Simulation summary

| crystal | system | theory | remark | result |
|---|---|---|---|---|
| gas-phase reaction GeCl(NMe2)3 → GeCl(NMe2)2 + NMe2 | - | CCSD(T)//PBE0-D3(BJ) | not checked against measurements | bond dissociation energy at 298 K (as an enthalpy) 312.3 kJ mol⁻¹ |
| GaF3(01-12) at its fivefold site | reaction GaI2* + F* + SiI4(g) → GaI3* + SiFI3(g) at a top Ga atom (originally bonded to 5 F), 2.01 nm² cell | r²SCAN+rVV10 | not checked against measurements; a state may be metastable | reaction energy of the ligand uptake step 0.29 eV |
| the gas-phase dissociation SiH(NsBu2)⁺ → Si(NsBu2) + H⁺ | - | ωB97M-V//ωB97X-D3(BJ) | not checked against measurements | dissociation energy at 0 K 9.14 eV |
| HfO2(-111) (monoclinic, hydroxylated, terminal OH 2.3/nm², bridging OH 2.3/nm²) | band of the bend of OH bonded to two Hf (the 5th highest in wavenumber of 5 such; one mode per cell) at the reacting site after the step O-H* + HfI4 → O-HfI3* + HI, simulation cell of 1.3 nm² | r²SCAN+rVV10 | not checked against measurements; the product may have lower forms | per-cell infrared absorption intensity for light polarized normal to the surface 2.7 km/mol |
| one adsorbed Rh atom at an A-type step (square microfacet) of Rh(111) with an alternating Rh–In step edge | - | RPBE | the added element's arrangement is assumed | adsorption energy difference between the foot of the step and the terrace (step minus terrace, negative if the step is favored) -1.020 eV |
| amorphous In-Ga oxide (In:Ga = 2:1) | O atom (bonded to 2 In and 1 Ga; 2.63 Å from the defect) at interstitial H (charge -1; as H on metal; nearest metals Ga at 1.5 Å, Ga at 2.6 Å, Ga at 2.9 Å, In at 2.9 Å and In at 3.3 Å) | r2SCAN meta-GGA | such values missed their lab check; a learned potential made the glass; usually not the lowest form at this charge; includes a lasting rearrangement of the glass | ¹⁷O quadrupole coupling constant (C_Q) 3.21 MHz; η (EFG) 0.33 |
| Mo(110), with half a layer of O in threefold hollows (2×1) | surface Mo atom (bonded to 2 O and 10 Mo, and to O of the adsorbate; 1.1 Å below the adsorbate-free surface's top heavy atom) beside intact adsorbed AlMe2(OiPr), coverage 0.89 per nm² | r²SCAN on r²SCAN+rVV10 geometries | at best metastable, as a reacted form is lower | Bader effective charge of molybdenum in the ground state 0.71 e; net Bader charge of the core-ionized molybdenum atom, core-hole charge included 0.25 e |
| clean RuAl(110) slab | W atom (bonded to 6 Cl) of intact adsorbed WCl6, adsorbed at an areal density of 1.00/nm² | RPBE ΔSCF on r²SCAN+rVV10 geometries | not checked against measurements; at best metastable, as a reacted form is lower; less sure for a transition metal in a compound | W 4f7/2 BE shift from W with 6 bonded Cl neighbors in WCl6 vapor (WF of the adsorbate-free surface added) -5.44 eV |
| CH3NNH/Pt(111) | - | detailed balance with unit sticking on r²SCAN+rVV10//rev-vdW-DF2 | the same calculation in rev-vdW-DF2 missed its lab check on binding energies | log10(k_des/s⁻¹) at 200 °C -2.8; log10(k_des/s⁻¹) at 300 °C 0.6; log10(k_des/s⁻¹) at 400 °C 3.0 |
| Si(110) with a monolayer of H (one on each outermost Si atom) | etch step (*Si)(*SiH)SiF2 + HCl(g) → (*SiH)SiClF2 + *SiH (HCl breaking the Si-Si back bond; once the site has reacted with 1 HF), in-plane cell area of 1.25 nm² | transition-state theory on rev-vdW-DF2//r²SCAN+rVV10 | r2SCAN+rVV10 missed its lab check on barriers | common logarithm of the rate in s⁻¹ per empty site for crossing the barrier from the gas at 1 Torr and 25 °C -22.5; common logarithm of the rate in s⁻¹ per empty site for crossing the barrier from the gas at 1 Torr and 250 °C -11.6; common logarithm of the rate in s⁻¹ per empty site for crossing the barrier from the gas at 1 Torr and 600 °C -5.7; decadic logarithm of the barrier-crossing rate constant in s⁻¹ from the adsorbed state at 25 °C -16.7; decadic logarithm of the barrier-crossing rate constant in s⁻¹ from the adsorbed state at 250 °C -4.5 |
| SiOCH-like methylated a-SiO2 (2.8 Si-CH3/nm², 1.4 OH/nm²) after MoF6 has reacted with surface O-H to give surface O-MoF5 and release HF | reaction MoF5* + H2 → MoHF4* + HF, 10 Pa gas pressure, 1.45 nm² cell | transition-state theory on HSE06-D3(BJ)//r²SCAN+rVV10 | not checked against measurements; one patch of a glass that a learned potential made; the slab may have a lower form | lg(r_net / s⁻¹) per site, competing pathways excluded, T = 150 °C -16.3; lg(r_net / s⁻¹) per site, competing pathways excluded, T = 250 °C -12.8; lg(r_net / s⁻¹) per site, competing pathways excluded, T = 350 °C -10.4; lg(r_net / s⁻¹) per site, competing pathways excluded, T = 450 °C -8.6 |
| AlN | Pt_Al, charge state -3 | r2SCAN meta-GGA | such values missed their lab check, which had only other elements | ΔE_B(Al 2p) w.r.t. perfect bulk (initial-state approx., 1 atom, 2.4 Å from defect center) -1.58 eV; mean initial-state Al 2p binding energy shift of 2 atoms at 2.7 Å from the defect centre, relative to the pristine crystal -1.60 eV; mean initial-state Al 2p binding energy shift of 2 atoms at 3.0 Å from the defect centre, relative to the pristine crystal -1.47 eV; mean initial-state Al 2p binding energy shift of 2 atoms at 3.1 Å from the defect centre, relative to the pristine crystal -1.59 eV; ΔE_B(Al 2p) w.r.t. perfect bulk (initial-state approx., 1 atom, 3.3 Å from defect center) -1.65 eV; ΔE_B(Al 2p) w.r.t. perfect bulk (initial-state approx., 1 atom, 3.5 Å from defect center) -1.54 eV |
| bare cubic TaN(100), distorted | butylphosphonic acid adsorbed, 10 Pa gas pressure, 1.54 nm² cell | transition-state theory on rev-vdW-DF2//r²SCAN+rVV10 | not checked against measurements; a structure isn't fully relaxed; its electronic state is in doubt; the adsorbed molecule has all but reacted; the ideal slab's distortion is peculiar to this cell | log10 θ_eq of the intact molecule at 250 °C, neglecting reactions 0.0 |
| a free-standing (001) film of 6 cation layers cut from tetragonal (P42/nmc) ZrO2 | indexed on a 3.6 × 3.6 × 5.2 Å cell, with 2 NH3 taken up on each face per 26 Å² cell | one-shot HSE06 on r²SCAN+rVV10 orbitals and geometries | not checked against measurements; the lowest empty level may be a vacuum state; it may have no barrier to the lower form; sensitive to the arrangement of H; only metastable; the k-mesh can miss a band edge | χ (mean of both faces) 0.61 eV; calculated E_gap (counting any surface states) 4.61 eV |
| InGaZnO4 with an amorphous structure | Ga atom (bonded to 5 O; 3.74 Å from the defect) at an O vacancy (charge 0; the missing O was bonded to 2 In, 1 Ga and 1 Zn; nearest metals In at 2.0 Å, In at 2.1 Å, Ga at 2.4 Å, Zn at 2.4 Å and In at 3.2 Å) | r2SCAN meta-GGA | such values missed their lab check; a learned potential made the glass | ⁷¹Ga quadrupolar coupling constant C_Q 10.7 MHz; η (EFG) 0.25 |
| cleavage of the Ge–Si bond by aqueous HF2⁻ in the Ge(SiH3)(OH)2-SiH3 cluster model of SiGe | no further explicit waters, etchant at 1 mol/L, associative path | r²SCAN-D4/SMD//B3LYP-D4 | this method missed its lab check; with so few waters the separated reactants lie too high, so the etchant seems too reactive | ΔG_RC relative to isolated reactants (T = 25 °C) -4.3 kJ mol⁻¹; ΔG‡(TS1) vs. separated reactants (Ge–F formation, 25 °C) 44.2 kJ mol⁻¹; free energy of intermediate 1 (adduct) at 25 °C with respect to the separated reactants 15.9 kJ mol⁻¹; Gibbs energy of the Ge–Si cleavage transition state (TS2) at 25 °C measured from the reactants at infinite separation 113.4 kJ mol⁻¹; Gibbs free energy of the second intermediate (bond cleaved, new group on the central atom) relative to the separated reactants at 25 °C 103.9 kJ mol⁻¹; Gibbs free energy change at 25 °C from the separated reactants to the third transition state (2 H transfers) 96.7 kJ mol⁻¹ |